SCAN predicts that Se substituting for S (Se_S) in a sheet of hafnium disulfide (substituted fraction x = 1/24) has an electron affinity of 5.09 eV.
HSE06 gives Fe2 Ni1 Pd3 (C2/m) a calculated band gap of 0.00 eV.